DFT results

Calculations on substitutional aluminum on the silicon site (AlSi) in zinc-blende SiC (1E20 defects/cc, defect charge -1, free-carrier scattering off) with HSE06 (partly with r²SCAN force constants) + T-matrix and Boltzmann transport (remark: the same calculation in r2SCAN missed its lab check on dopants that give free carriers) yield a κ_lat at 300 K with the defects modeled as pure mass disorder of 540 W/m-K.